Calculations on Ru2PtNiGe4 (space group No. 6) with PBEsol (remark: doubtful: it includes the strain energy of another functional's geometry) yield an energy of formation of -0.37 eV/atom.
Calculations on Mn4As2P (space group Cmcm) with PBE yield an energy of formation of -0.27 eV/atom.
With LDA, we obtain for SnZnO2 (space group No. 129) (remark: doubtful: it includes the strain energy of another functional's geometry) an energy of formation of -1.38 eV/atom.
Calculations on TiWO5 (space group I4mm) with PBE yield an energy of formation of -2.40 eV/atom.
Calculations on pyrite-type FeTe2 (space group Pa-3) with LDA yield an energy of formation of -0.11 eV/atom. As measured, FeTe2 (Pnnm) has a formation enthalpy of -17.2 kcal/mol (298 K).
With PBE, we obtain for RhCo3 (space group No. 65) an energy of formation of 0.06 eV/atom.
Calculations on Hf4Se5Te3 (space group Cm) (Cm order with 46% unlike pairs) with PBE+D3(BJ) yield an energy of formation of -1.13 eV/atom.
With rev-vdW-DF2, we obtain for β-SnS (space group Cmcm) an energy of formation of -0.59 eV/atom. In experiments on SnS (Pnma), the formation enthalpy is -24 kcal/mol (298 K).
Calculations on cubic perovskite PbTiO3 with LDA (remark: doubtful: it includes the strain energy of another functional's geometry) yield an energy of formation of -2.61 eV/atom. In experiments on PbTiO3 (distorted CaTiO3 type, P4mm), the formation enthalpy is -286.5 kcal/mol (298 K).
Calculations on Ni3Ag3Sn2 (space group No. 99) with vdW-DF-cx yield an energy of formation of 0.01 eV/atom.
Calculations on Ca2Mn3Ni9As7 (space group No. 174) with PBE yield an energy of formation of -0.49 eV/atom.
Calculations on Co2GaAl (space group No. 123) with PBE yield an energy of formation of -0.43 eV/atom.
Calculations on CaMgS2 (space group No. 123) with PBEsol yield an energy of formation of -1.79 eV/atom.
Calculations on Pb4SnSe5 (space group I4/mmm) with PBE yield an energy of formation of -0.56 eV/atom.
With vdW-DF-cx, we obtain for AlGaP2 (space group No. 156) (remark: doubtful: it includes the strain energy of another functional's geometry) an energy of formation of -0.49 eV/atom.
Calculations on YNbO4 (space group No. 115) with PBEsol yield an energy of formation of -3.03 eV/atom.
Calculations on HfWSe2Te2 (space group No. 10) with r2SCAN yield an energy of formation of -0.59 eV/atom.
Calculations on a nanosheet of TaZrTiS6 with PW91 yield an energy of formation of -1.37 eV/atom.
Calculations on Pd2InAs (space group No. 31) with r2SCAN yield an energy of formation of -0.47 eV/atom.
With PBEsol, we obtain for Cd3HgSTe3 (space group No. 25) an energy of formation of -0.34 eV/atom.
Calculations on YScIn2N4 (space group No. 5) with RPBE (remark: doubtful: it includes the strain energy of another functional's geometry) yield an energy of formation of -0.55 eV/atom.
Calculations on Nb7WCN5 (space group Amm2) with SevenNet-l3i5 (machine-learned potential) yield an energy of formation of -0.74 eV/atom.
Calculations on CaZnAsI (space group No. 160) with r2SCAN+SOC (remark: doubtful: it includes the strain energy of another functional's geometry) yield an energy of formation of -1.12 eV/atom.
With PBE, we obtain for LiMg6GaO8 (space group No. 123) an energy of formation of -2.51 eV/atom.